Simulation summary

PBEsol on HSE06 geometries predicts that the (V_{Al} + O_{N}) complex in aluminum nitride (charge -1, spin 1/2, about C1 symmetry, nucleus: N with 4 Al at 1.89 to 1.90 Å, 2.9 Å from the atom with the most spin) has an isotropic ¹⁴N hyperfine coupling a of 2.39 MHz, an axial ¹⁴N hyperfine coupling b (A∥ = a + 2b) of 2.67 MHz, a quadrupole coupling eQVzz/h of ¹⁴N of -0.08 MHz and a net spin on the atom (in its Voronoi cell) of 0.048 electrons.
HSE06 gives a vacancy of Si in beta-Si3N4 (space group P63/m) (charge 0, spin 1, about Cs symmetry, nucleus: N with 3 Si at 1.77 Å, 3.14 Å from the atom with the most spin) an isotropic ¹⁴N hyperfine coupling a of 1.55 MHz, an axial ¹⁴N hyperfine coupling b (A∥ = a + 2b) of 0.88 MHz, a quadrupole coupling eQVzz/h of ¹⁴N of -2.53 MHz, a field-gradient asymmetry η of 0.29, a net spin on the atom (in its Voronoi cell) of 0.032 electrons and a net s spin on the atom (in its PAW sphere) of 0.002 electrons.
r²SCAN on HSE06 geometries predicts that the Fe_{i} defect in gallium nitride (charge +2, spin 2, about Cs symmetry, nucleus: N with 4 Ga at 1.97 to 2.00 Å, 2.45 Å from the atom with the most spin, mean of 2 alike) (remark: in a test radical the isotropic part was over 25% off the all-electron value) has an isotropic ¹⁴N hyperfine coupling a of 4.83 MHz and an axial ¹⁴N hyperfine coupling b (A∥ = a + 2b) of 0.89 MHz.
PBEsol on HSE06 geometries predicts that the H_{i} defect in c-boron nitride (charge 0, spin 1/2, about C3v symmetry, nucleus: N with 4 B at 1.51 to 1.57 Å, 1.51 Å from the atom with the most spin, mean of 3 alike) has an isotropic ¹⁴N hyperfine coupling a of -3.52 MHz, an axial ¹⁴N hyperfine coupling b (A∥ = a + 2b) of 1.32 MHz, a quadrupole coupling eQVzz/h of ¹⁴N of 0.72 MHz and a net spin on the atom (in its Voronoi cell) of 0.018 electrons.
r²SCAN on HSE06 geometries predicts that the Zn_{Si} defect in sinoite (disilicon dinitride oxide) (charge +1, spin 3/2, about C1 symmetry, nucleus: N with 2 Si at 1.74 to 1.75 Å and 1 Zn at 1.97 Å, with the most spin, mean of 2 alike) (remark: not fully relaxed; in a test radical the isotropic part was over 25% off the all-electron value) has an isotropic ¹⁴N hyperfine coupling a of 17.8 MHz and an axial ¹⁴N hyperfine coupling b (A∥ = a + 2b) of 11.6 MHz.